Cd on the Ta site (Cd_Ta) in tantalum aluminum carbide Ta2AlC (space group P6_3/mmc, #194) was studied in r²SCAN, where its Cd magnetic moment equals 0 μB, its relaxation volume ΔV_rel equals 5.1 Å3, its minimum Cd-C distance equals 2.56 Å, its minimum Cd-Al distance equals 2.65 Å and its minimum Cd-Ta distance equals 3.10 Å. Within PBEsol, the band of the bend of OH bonded to three Hf (the higher in wavenumber of 2 such; one mode per cell) at the reacting site after the step N-H* + HfCl4 → N-HfCl3* + HCl on aminated monoclinic HfO2(001) bearing 3.8 μ-NH2 and 3.8 μ-OH per nm² (1.1 nm² supercell) (remark: not checked against measurements; the product may have lower forms; rough, from few k-points) is found to have an in-plane IR intensity per cell (x + y) of 400 km/mol. Within RPBE ΔSCF on r²SCAN+rVV10 geometries, an Al atom (in a molecule with no bond to the surface; bonded to 3 C) of intact adsorbed AlEt3 on Ru(0001) fully covered with fcc-site H (coverage 0.99 × 10¹⁴ cm⁻²) (remark: its lab check passed, but had no case like this; its calibration, in a metal, may not carry over; a charge-transfer final state, so the main line may lie higher) is found to have an Al 2p3/2 binding energy (referenced to the Fermi level, calibrated to one measured line) of 72.21 eV. Within r²SCAN-D4//ωB97X-D3(BJ), gas-phase ligand exchange between WOCl4 and In(CH3)3 to form WO(CH3)Cl3 and In(CH3)2Cl (remark: not checked against measurements) is found to have a H(TS) − ΣH(isolated starting reactants) at 298 K for step 2 of 2 on the singlet path of -28.6 kJ mol⁻¹. Within HSE06 ΔSCF, an O atom (bonded to 2 Si at 1.62 to 1.69 Å with an angle of 158°; 2.4 Å from the defect's centre; 2.2 Å into the amorphous SiO2 from the SiO2/Hf0.5Zr0.5O2 interface nearest the channel's lower face) at an O vacancy (charge 0; 0.1 Å into the amorphous Hf0.5Zr0.5O2 from the SiO2/Hf0.5Zr0.5O2 interface nearest the channel's lower face) in a stack of Hf0.5Zr0.5O2 on SiO2/Si(001) (remark: atoms' shifts narrowly missed their lab check; one small model of the interface) is found to have a ΔBE of O 1s (reference: mean line inside the a-SiO2 on top of the channel, defect absent) of -0.68 eV. Within r²SCAN, Mg-substituted AlSb (F-43m, 3.12% Mg occupancy on the Al site, 5.4×10²⁰ cm⁻³) (ordered neutral dopants, r2SCAN+rVV10 lattice parameters of the pristine host, spin-orbit coupling neglected) (remark: not checked against measurements) is found to have an E_VBM − EF (pristine host, rigid bands, equal hole concentration) of 0.174 eV and a rigid-band density of states at the Fermi level of the undoped host at the same hole concentration of 4.7e+21 per eV per cm³. Within r²SCAN, grain-boundary diffusion of Pb along the Σ11 (113)[1-10] symmetric tilt boundary of fcc Rh (remark: this method missed its lab check) is found to have a sum of migration energy along [1-10] and any defect formation energy of 2.39 eV, a sum of migration energy along [33-2] and any defect formation energy of 3.07 eV, an activation energy difference relative to bulk diffusion, along the easiest direction of -0.85 eV and a lowest grain-boundary diffusion activation energy relative to bulk, including the segregation energy of -1.34 eV. Within DD-PBE0, F_O in amorphous In-Ga-Zn-O (In:Ga:Zn = 4:1:1) (EF = E_CBM, chemical potentials from ½F2 and ½O2, O site with bonds of 2.00 Å to Ga, 2.07 Å to Zn, and 2.27 and 2.30 Å to In before substitution) (remark: a learned potential made the glass; not checked against measurements; one site in one model; includes a lasting rearrangement of the glass) is found to have an E^f (q = +1) of -1.24 eV.